Relaxed structures from a DFT study of Si on B's site next to Si on B's site in BAs (F-43m)

They can include metastable forms, forms that only their symmetry keeps from distorting, and reference structures, such as a clean host or a free molecule. Many lattices were held, and may come from another functional. Learned potentials proposed many of the starting structures, and made any amorphous part.

A supercell with the defect (108 As, 106 B and 2 Si atoms), relaxed in r2SCAN:
216
Lattice="0 14.3535 0 -14.3535 0 0 0 0 14.3535" pbc="T T T"
B -9.564 -0.001 0.009
B -4.787 0.003 0
B -11.962 2.397 0.008
B -7.18 2.394 0.001
B -2.398 2.399 0.008
B -9.569 4.782 0.001
B -4.787 4.788 0.003
B -0.002 4.788 0.001
B -11.958 7.174 0.001
B -7.173 7.174 0.003
B -2.392 7.182 0
B -14.348 9.569 0.005
B -9.563 9.564 0.008
B -4.78 9.57 0
B -7.174 11.959 0.001
B -2.393 11.967 0.005
B -0.078 0.085 0.204
B -11.876 11.885 0.203
As -8.371 1.192 1.199
As -3.597 1.197 1.204
As -10.77 3.59 1.199
As -5.984 3.59 1.196
As -1.197 3.597 1.203
As -13.158 5.981 1.197
As -8.371 5.978 1.196
As -3.589 5.984 1.195
As -10.764 8.364 1.204
As -5.977 8.372 1.195
As -1.191 8.373 1.196
As -8.365 10.764 1.204
As -3.588 10.77 1.197
As -5.981 13.158 1.197
As -13.159 1.259 1.276
As -13.156 10.707 1.272
As -10.703 13.157 1.275
As -1.255 13.159 1.273
B -11.953 0.009 2.421
B -7.173 0.002 2.395
B -2.431 0.008 2.436
B -9.57 2.392 2.391
B -4.79 2.397 2.392
B -0.006 2.434 2.437
B -11.96 4.787 2.395
B -7.177 4.784 2.392
B -2.396 4.791 2.392
B -9.564 7.17 2.393
B -4.783 7.178 2.392
B 0 7.176 2.393
B -11.954 9.53 2.436
B -7.17 9.565 2.392
B -2.39 9.571 2.39
B -9.527 11.956 2.438
B -4.785 11.961 2.393
B -0.007 11.955 2.421
As -10.758 1.205 3.606
As -5.986 1.197 3.587
As -1.206 1.207 3.604
As -13.157 3.611 3.61
As -8.374 3.587 3.586
As -3.593 3.593 3.585
As -10.763 5.973 3.586
As -5.981 5.981 3.587
As -1.198 5.986 3.586
As -13.157 8.35 3.609
As -8.368 8.368 3.586
As -3.587 8.374 3.585
As -10.754 10.755 3.606
As -5.973 10.762 3.585
As -1.205 10.758 3.604
As -13.157 13.158 3.601
As -8.349 13.157 3.611
As -3.61 13.157 3.609
B -9.562 0.002 4.792
B -4.802 0.004 4.784
B -0.004 0.005 4.789
B -11.96 2.399 4.792
B -7.179 2.394 4.783
B -2.402 2.403 4.785
B -9.567 4.781 4.783
B -4.787 4.787 4.784
B -0.002 4.802 4.784
B -11.957 7.157 4.784
B -7.174 7.174 4.784
B -2.393 7.18 4.782
B -9.558 9.558 4.787
B -4.781 9.567 4.782
B -0.002 9.563 4.791
B -11.958 11.958 4.789
B -7.156 11.959 4.784
B -2.399 11.961 4.791
As -13.16 1.201 5.98
As -8.37 1.198 5.984
As -3.61 1.204 5.965
As -10.763 3.591 5.983
As -5.985 3.59 5.979
As -1.204 3.61 5.964
As -13.158 5.98 5.977
As -8.37 5.976 5.979
As -3.591 5.984 5.979
As -10.759 8.348 5.965
As -5.977 8.37 5.978
As -1.199 8.369 5.983
As -13.157 10.76 5.979
As -8.349 10.759 5.964
As -3.592 10.763 5.982
As -10.761 13.156 5.979
As -5.981 13.157 5.977
As -1.202 13.16 5.98
B -2.422 0.01 7.142
B -0.009 2.421 7.143
B -11.954 9.538 7.142
B -9.54 11.954 7.143
B -11.963 -0.001 7.174
B -7.165 0.002 7.166
B -9.569 2.393 7.179
B -4.792 2.397 7.175
B -11.96 4.796 7.166
B -7.178 4.783 7.176
B -2.397 4.791 7.174
B -9.564 7.168 7.174
B -4.784 7.178 7.176
B -0.001 7.163 7.163
B -7.168 9.564 7.173
B -2.393 9.568 7.177
B -4.798 11.961 7.163
B 0 11.963 7.173
As -1.245 1.242 8.292
As -13.163 3.611 8.347
As -13.154 8.344 8.343
As -10.719 10.715 8.29
As -8.348 13.153 8.346
As -3.615 13.162 8.344
As -10.768 1.193 8.371
As -5.985 1.2 8.371
As -8.374 3.588 8.375
As -3.602 3.601 8.369
As -10.762 5.977 8.372
As -5.982 5.981 8.37
As -1.201 5.983 8.37
As -8.36 8.358 8.365
As -3.588 8.373 8.374
As -5.979 10.761 8.371
As -1.196 10.765 8.369
As -13.159 13.157 8.372
B -9.529 0.001 9.536
B -0.073 0.07 9.459
B -11.961 2.431 9.537
B 0 9.523 9.531
B -11.891 11.888 9.458
B -2.438 11.961 9.531
B -4.791 0.006 9.566
B -7.179 2.393 9.571
B -2.41 2.41 9.556
B -9.568 4.782 9.571
B -4.791 4.791 9.567
B -0.005 4.791 9.567
B -11.956 7.17 9.566
B -7.17 7.17 9.568
B -2.394 7.178 9.57
B -9.551 9.551 9.554
B -4.783 9.568 9.569
B -7.171 11.957 9.567
As -13.302 1.328 10.637
As -13.017 10.624 10.629
As -10.633 13.013 10.637
As -1.337 13.297 10.628
As -8.372 1.196 10.769
As -3.616 1.229 10.764
As -10.766 3.589 10.769
As -5.988 3.597 10.766
As -1.23 3.615 10.764
As -13.158 5.98 10.765
As -8.364 5.973 10.766
As -3.598 5.986 10.766
As -10.732 8.346 10.763
As -5.974 8.363 10.766
As -1.196 8.37 10.767
As -8.347 10.731 10.763
As -3.592 10.765 10.767
As -5.981 13.158 10.765
Si -14.054 12.26 11.827
Si -12.267 14.048 11.833
B -7.176 0 11.962
B -2.44 0.042 11.962
B -9.563 2.398 11.969
B -4.801 2.411 11.963
B -0.043 2.441 11.965
B -11.962 4.785 11.962
B -7.173 4.788 11.964
B -2.41 4.801 11.963
B -9.55 7.16 11.963
B -4.786 7.175 11.963
B 0.001 7.176 11.961
B -11.92 9.52 11.962
B -7.16 9.551 11.963
B -2.396 9.565 11.964
B -9.52 11.92 11.966
B -4.785 11.962 11.961
As -10.761 1.199 13.158
As -5.985 1.199 13.159
As -1.201 1.2 13.173
As -13.159 3.592 13.159
As -8.37 3.592 13.155
As -3.595 3.595 13.161
As -10.762 5.978 13.159
As -5.98 5.981 13.158
As -1.199 5.984 13.159
As -13.156 8.367 13.158
As -8.367 8.366 13.161
As -3.59 8.371 13.154
As -10.762 10.761 13.171
As -5.978 10.762 13.159
As -1.196 10.765 13.15
As -8.368 13.156 13.16
As -3.593 13.159 13.158
As -13.155 13.161 13.721
